First-principles data

Q: What does HSE06 hybrid DFT give for Sn in place of Si at the interface of CoSi2(110) on Si(110) (1.59×10¹⁴ per cm²) (remark: the contact is strongly strained; an idealized interface; the same calculation in r2SCAN failed its lab check)?
A: The relative energy E_rel on an interior Si lattice site (main interface site taken as zero) is 0.20 eV, the dopant energy on the Si lattice site in the third Si atomic layer from the interface, relative to the primary interface site is 0.15 eV, the E_rel (substitutional, Si atomic layer 2, main interface site = 0) is 0.12 eV, the energy on the substitutional site in the first atomic layer of Si relative to the main interface site is 0.00 eV and the ΔE (substituting for Si in bulk CoSi2, relative to the main interface site) is 1.06 eV.

Q: What does r2SCAN meta-GGA give for B in place of Ge or Si at the interface of SiO2 on Si0.5Ge0.5(001) (1.62×10¹⁴ per cm²) (remark: energies inside the insulator are largely the cost of charging the slab; an idealized interface; this method failed its lab check)?
A: The impurity energy on the Si sublattice in the first atomic plane of Si0.5Ge0.5, referenced to the principal interfacial site is 0.58 eV, the ΔE (substituting for Si in bulk SiO2, relative to the main interface site) is 3.08 eV and the ΔE (substituting for O in bulk SiO2, relative to the main interface site) is 2.43 eV.

Q: What does r2SCAN meta-GGA give for interstitial H at the NiSi(101)/Si(111) interface (1.95×10¹⁴ atoms/cm²) (remark: an idealized interface; this method failed its lab check)?
A: The ΔE (interstitial in Si bulk minus main interface site) is 1.69 eV, the energy of an interstitial at the interface relative to the main interface site is 0.00 eV and the relative energy of an interstitial in the bulk of NiSi (main interface site as zero) is 1.02 eV.

Task: estimate the r2SCAN meta-GGA result for Cl as an interstitial at the interface of TiC(111) on 4H-SiC(000-1) (3.05×10¹⁴ per cm²) (remark: a lone dopant may differ; an idealized interface; this method failed its lab check on Si and Ge).
Answer: site energy of the impurity at an interstitial position inside 4H-SiC, measured from the main interface site 4.32 eV, energy of an interstitial at the interface relative to the main interface site 0.00 eV and relative energy of an interstitial in the bulk of TiC (main interface site as zero) -0.01 eV

Task: estimate the HSE06 hybrid DFT result for In in place of Ge or Si at the interface of PtSi(110) on Si0.5Ge0.5(111) (1.25×10¹⁴ per cm²) (remark: an idealized interface; the same calculation in r2SCAN failed its lab check).
Answer: ΔE (substituting for Si in bulk Si0.5Ge0.5, relative to the main interface site) 1.25 eV, ΔE vs. main interface site (Si site, 3rd atomic layer of Si0.5Ge0.5) 0.96 eV, energy of an interstitial at the interface relative to the main interface site -0.22 eV, ΔE vs. main interface site (Si site, 3rd atomic layer of PtSi) -0.05 eV and ΔE (substituting for Si in bulk PtSi, relative to the main interface site) 0.24 eV

Q: What does HSE06 hybrid DFT give for the Si-for-Al or Si-for-Ga substitution at the heterointerface of Al0.25Ga0.75N on (0001)-oriented GaN (2.85×10¹⁴ atoms/cm²)?
A: The ΔE (substituting for Ga in bulk GaN, relative to the main interface site) is -0.04 eV, the ΔE vs. main interface site (Ga site, 3rd atomic layer of GaN) is 0.00 eV, the energy change on moving the impurity from the main interface site to the Al site in the second atomic layer of Al0.25Ga0.75N is 0.01 eV and the ΔE (substituting for Al in bulk Al0.25Ga0.75N, relative to the main interface site) is -0.01 eV.

Q: What does HSE06 hybrid DFT give for Si(001)/NiSi2(001) heterointerface with Ge atoms occupying Si sites (1.69×10¹⁴ atoms/cm²) (remark: an idealized interface; the same calculation in r2SCAN failed its lab check)?
A: The relative energy E_rel on an interior Si lattice site (main interface site taken as zero) is 0.00 eV, the dopant energy on the Si lattice site in the third Si atomic layer from the interface, relative to the primary interface site is 0.00 eV and the ΔE (substituting for Si in bulk NiSi2, relative to the main interface site) is 0.48 eV.

Q: What does r2SCAN meta-GGA give for (212)-oriented NiGe contact on (001)-oriented germanium, with phosphorus substituted for germanium at the interface (1.55×10¹⁴ atoms/cm²) (remark: the contact is strongly strained; an idealized interface; this method failed its lab check)?
A: The relative energy E_rel on an interior Ge lattice site (main interface site taken as zero) is 1.24 eV, the relative energy (Ge site in the 7th atomic layer of Ge vs. main interface site) is 1.05 eV, the dopant energy on the Ge lattice site in the third Ge atomic layer from the interface, relative to the primary interface site is 0.53 eV, the energy on the substitutional site in the first atomic layer of Ge relative to the main interface site is 0.16 eV, the energy change on moving the impurity from the main interface site to the Ge site in the second atomic layer of NiGe is 0.00 eV and the ΔE vs. main interface site (Ge site, 3rd atomic layer of NiGe) is 0.21 eV.

Task: estimate the r2SCAN meta-GGA result for B in place of Si at the interface of TiSi(001) on Si(111) (1.95×10¹⁴ per cm²) (remark: another sort of site lies lower; the contact is strongly strained; a lone dopant may differ; an idealized interface; this method failed its lab check).
Answer: relative energy E_rel on an interior Si lattice site (main interface site taken as zero) 0.70 eV, relative energy ΔE (Si site, Si atomic layer 6, main interface site = 0) 0.55 eV, dopant energy on the Si lattice site in the third Si atomic layer from the interface, relative to the primary interface site 0.34 eV, E_rel (substitutional, Si atomic layer 2, main interface site = 0) 0.00 eV, energy on the substitutional site in the first atomic layer of Si relative to the main interface site 0.14 eV and impurity energy on the Si sublattice in the first atomic plane of TiSi, referenced to the principal interfacial site 0.24 eV

Task: estimate the r2SCAN meta-GGA result for Ge in place of Si at the interface of SiO2 on Si(001), rough model (1.69×10¹⁴ per cm²) (remark: energies inside the oxide are probably several eV too high; an idealized interface; this method failed its lab check).
Answer: ΔE (substituting for O in bulk SiO2, relative to the main interface site) 3.28 eV

Q: What does r2SCAN meta-GGA give for Ga in place of Ge or Si at the interface of Ge on Si(111) (1.95×10¹⁴ per cm²)?
A: The E_rel (substitutional, Ge atomic layer 2, main interface site = 0) is 0.00 eV and the relative energy E_rel on an interior Ge lattice site (main interface site taken as zero) is -0.08 eV.

Q: What does r2SCAN meta-GGA give for Se segregated at the SiO2/Si(110) interface on the Si site, graded interface model (1.59×10¹⁴ atoms/cm²) (remark: another sort of site lies lower; energies inside the oxide are probably several eV too high; a lone dopant may differ; an idealized interface; this method failed its lab check)?
A: The ΔE (substituting for Si in bulk SiO2, relative to the main interface site) is 7.98 eV and the ΔE (substituting for O in bulk SiO2, relative to the main interface site) is -0.95 eV.